DFT results

Crystal  Space group  Method  net magnetization [Bohr magnetons per atom]
Ni6RhCu  Fmmm  r²SCAN  0.65
Ba4HgIn  P4/mmm  r²SCAN  0.04
FePd5Pt6  Cmmm  r²SCAN  0.60
TlCu2O2  Imma  r²SCAN  0.00